Simulation summary

GGA-PBEsol gives W replacing Mo (W_{Mo}) (site 2 of 2) in Cu3Mo2O9 in P-1, triclinic (1 out of 4) (remark: doubtful: two programs disagree under PBEsol) an average DOS within approximately ±0.4 eV of the Fermi level of 0.212 states/eV per atom and a total spin magnetic moment of the cell of 3.956 μ_B. HSE predicts that Mg2Sc2Pd5Pt7 in I-42m, tetragonal has an average DOS within approximately ±0.4 eV of the Fermi level of 0.641 states/eV per atom and an excess enthalpy over a mechanical mixture of P4/mmm MgScPd6 and P4/mmm MgScPt6 of 8.821 meV atom⁻¹. r²SCAN gives PtCoRh3Ni3 in Pmm2 an average DOS within approximately ±0.4 eV of the Fermi level of 1.053 states/eV per atom, a spin polarization near EF of -45.94 %, a largest local spin magnetic moment μ_spin of 2.185 μ_B and an excess enthalpy over a mechanical mixture of Pmm2 PtCo4Ni3 and Pmm2 PtRh4Ni3 of -7.161 meV atom⁻¹. vdW-DF3-opt1 gives 4Hb-tantalum(IV) selenide an average DOS within approximately ±0.4 eV of the Fermi level of 0.549 states/eV per atom. HSE predicts that In replacing W (In_{W}) in WAl5 in P6322, hexagonal (1 out of 8) has an average DOS within approximately ±0.4 eV of the Fermi level of 0.231 states/eV per atom. GGA-PBEsol predicts that C substituting for N (site 1 of 3) in VW5N6 in P-6m2 (1 in 24) has an average DOS within approximately ±0.4 eV of the Fermi level of 0.470 states/eV per atom. r²SCAN predicts that Al replacing Ge (Al_{Ge}) in YZrGe in I4/mmm, tetragonal (1 out of 10) has an average DOS within approximately ±0.4 eV of the Fermi level of 0.989 states/eV per atom. optB86b-vdW gives Zr4AsSe5 in C2/m, monoclinic an average DOS within approximately ±0.4 eV of the Fermi level of 0.406 states/eV per atom. HSE predicts that a neutral La vacancy (14-fold site) in La5Ag2In in I4/mcm (32-atom cell) has an average DOS within approximately ±0.4 eV of the Fermi level of 0.995 states/eV per atom. LDA predicts that NbVC in P3m1 has an average DOS within approximately ±0.4 eV of the Fermi level of 0.653 states/eV per atom. GGA-PBEsol predicts that Na substituting for Ti in Ti2Ag in I4/mmm (1 in 18) has an average DOS within approximately ±0.4 eV of the Fermi level of 0.799 states/eV per atom. r2SCAN+SOC gives Pt replacing Al (Pt_{Al}) in MAX-phase Ti2AlN (dopant: Pt, 5.56%) an average DOS within approximately ±0.4 eV of the Fermi level of 0.435 states/eV per atom. GGA-PBEsol gives CsRbCd2Sb2 in P4mm, tetragonal an average DOS within approximately ±0.4 eV of the Fermi level of 0.111 states/eV per atom. HSE predicts that a neutral Sc vacancy defect (Va_{Sc}) in ScZnVO4 in Imma, orthorhombic (supercell of 28 atoms) has an average DOS within approximately ±0.4 eV of the Fermi level of 0.106 states/eV per atom, a spin polarization near EF of 100 % and a total spin magnetic moment of the cell of 5 μ_B. HSE predicts that Y2Pt8P in Cm, monoclinic has an average DOS within approximately ±0.4 eV of the Fermi level of 0.348 states/eV per atom. GGA-PBEsol predicts that a neutral Hf antisite on the Zr site (Hf_{Zr}) (site 1 of 5) in HfZr12Zn3 in P4/mmm, tetragonal (supercell of 32 atoms) has an average DOS within approximately ±0.4 eV of the Fermi level of 1.013 states/eV per atom.